DFT results

| crystal | space group | system | theory | remark | result |
|---|---|---|---|---|---|
| CdHg2SeO6 | P-1 | Cl_O center (site 1 of 6), 1 in 24 | r2SCAN+D3(BJ)-ATM | - | net spin moment of the cell 1 μB; largest spin moment on one atom 0.198 μB |
| Cs2ZrO3 | Cmcm | Sc_Zr center, 1 in 6 | v2-sregTM | - | net spin moment of the cell 1.022 μB; largest spin moment on one atom 0.491 μB |
| Cu2ZnGeTe4 | I-42m | substitutional vanadium on the Zn site, 1 in 5 | LDA | doubtful: the run may have ended in a false, metastable or unconverged electronic or spin state | net spin moment of the cell 0.002 μB; largest spin moment on one atom 0.001 μB |
| YAP (YAlO3) | - | H_O center (5-fold site), 4.17% H | SOGGA | - | net spin moment of the cell 1 μB; largest spin moment on one atom 0.225 μB |
| InGa6AlN8 | F-43m | neutral Cu_i center, 32-atom cell | GGA-PBEsol | doubtful | net spin moment of the cell 0.153 μB; largest spin moment on one atom 0.010 μB |
| CaSO4 | P6422 | V substituting for S, 1 in 6 | r²SCAN | - | net spin moment of the cell 1 μB; largest spin moment on one atom 0.203 μB |
| In2Al4As5Sb | P3m1 | Sn substituting for Al (site 2 of 4), 1 in 16 | GGA-PBEsol | doubtful: the moment doesn't fit the electron count, so bands are partly filled on this k-mesh | net spin moment of the cell 0.556 μB; largest spin moment on one atom 0.080 μB |
| Sr2Cu2SSeF2 | P4mm | neutral S-on-Cu antisite, 32-atom cell | GGA-PBEsol | doubtful: the moment doesn't fit the electron count, so bands are partly filled on this k-mesh | net spin moment of the cell 0.831 μB; largest spin moment on one atom 0.132 μB |
| BaFe2P2O8 | R-3 | Sb_P center, 1 in 8 | GGA-PBEsol | - | net spin moment of the cell 32 μB; largest spin moment on one atom 3.487 μB |
| Ag2WSe4 | - | Nb_W center in a sheet, 1 in 4 | BEEF-vdW | doubtful | net spin moment of the cell 0.500 μB; largest spin moment on one atom 0.052 μB |
| MgCd2S2Se | Imm2 | As_Se center, 1 in 5 | TM | - | net spin moment of the cell 1 μB; largest spin moment on one atom 0.265 μB |
| SrPb2F6 | Immm | neutral V_F center (10-fold site), 36-atom cell | OFR2 | - | net spin moment of the cell 1 μB; largest spin moment on one atom 0.130 μB |
| Mg2CuInSe4 | Cm | neutral V_In center, 32-atom cell | r2SCAN+D3(BJ)-ATM | doubtful: the moment doesn't fit the electron count, so bands are partly filled on this k-mesh | net spin moment of the cell 1.128 μB; largest spin moment on one atom 0.159 μB |
| Ca3Ga2O6 | I4/mmm | N_O center (2-fold site), 8.33% N | GGA-PBEsol | doubtful: the moment doesn't fit the electron count, so bands are partly filled on this k-mesh | net spin moment of the cell 0.875 μB; largest spin moment on one atom 0.535 μB |
| SrLa2Ni9 | R-3m | neutral V_Ni center (site 2 of 3), 36-atom cell | r²SCAN | doubtful | net spin moment of the cell 4.458 μB |
| GaAl6N3P4 | R3m | neutral V_Al center (site 5 of 6), 42-atom cell | LDA | doubtful | net spin moment of the cell 0.270 μB; largest spin moment on one atom 0.048 μB |
| In6ReO12 | R-3 | neutral Cu_i center, 38-atom cell | r2SCAN+rVV10 | - | net spin moment of the cell 3 μB; largest spin moment on one atom 1.673 μB |
| HfSnPt2S8 | Cm | Bi_Sn center, 1 in 4 | LDA | - | net spin moment of the cell 0.958 μB; largest spin moment on one atom 0.090 μB |
| PdF4 | Fdd2 | O_F center (1-fold site), 12.5% O | r2SCAN+rVV10 | - | net spin moment of the cell 1 μB; largest spin moment on one atom 0.835 μB |
| LaMnSbO6 | P312 | neutral Cu_i center, 27-atom cell | r²SCAN | - | net spin moment of the cell 9.94 μB; largest spin moment on one atom 3.086 μB |
| MgAl2O4 | Cmcm | Ni substituting for Mg, 1 in 6 | SCAN+rVV10 | - | net spin moment of the cell 2 μB; largest spin moment on one atom 1.668 μB |
| LuSbI6 | C2 | Se_I center (site 3 of 3), 1 in 24 | vdW-DF-cx | - | net spin moment of the cell 0.982 μB; largest spin moment on one atom 0.553 μB |
| BaZrN2 | I-42d | C substituting for N, 25% C | mBJ | - | net spin moment of the cell 1 μB; largest spin moment on one atom 0.347 μB |
| W2Mo2S5Te3 | P3m1 | neutral V_Te center (site 1 of 3), 48-atom cell | MS1 | - | net spin moment of the cell 0.064 μB; largest spin moment on one atom 0.018 μB |
| γ-Y2Si2O7 | P2_1/c | B_Si center, 1 in 8 | r²SCAN | - | net spin moment of the cell 1 μB; largest spin moment on one atom 0.464 μB |
| RaSrS2 | R-3m | P substituting for S, 1 in 14 | sX-LDA | - | net spin moment of the cell 1 μB; largest spin moment on one atom 0.362 μB |
| K6MnTe4 | P6_3mc | neutral V_Te center (7-fold site), 44-atom cell | GGA-PBEsol | - | net spin moment of the cell 20 μB; largest spin moment on one atom 4.270 μB |
| RbAuI4O12 | C2 | neutral I vacancy (site 2 of 2), 36-atom cell | GGA-PBEsol | - | net spin moment of the cell 1 μB |
| TbC3O6H3 | R3m | neutral V_H center, 26-atom cell | r²SCAN | - | net spin moment of the cell 13 μB; largest spin moment on one atom 5.846 μB |
| In3Ga3Al2P8 | Pm | neutral V_P center (site 5 of 8), 32-atom cell | optB86b-vdW | doubtful: the moment doesn't fit the electron count, so bands are partly filled on this k-mesh | net spin moment of the cell 0.668 μB; largest spin moment on one atom 0.045 μB |
| MgCdZn2O4 | I-4 | neutral V_Zn center (site 1 of 2), 32-atom cell | GGA-PBEsol | - | net spin moment of the cell 2 μB; largest spin moment on one atom 0.361 μB |
| NaSr2TlCl6 | R3 | Zn_Tl center, 1 in 4 | GGA-PBEsol | - | net spin moment of the cell 1 μB; largest spin moment on one atom 0.422 μB |